Calculated properties

- Ca2Cu4AgGe3 (P-4m2): DFT-r2SCAN lightness (L*) 80, CIELAB a* 4, yellowness (b*) 10, C* (CIELAB color) 11
- MgPd4Zn2Ge (P4/mmm): DFT-r2SCAN lightness (L*) 78, CIELAB a* 9, yellowness (b*) 10, C* (CIELAB color) 14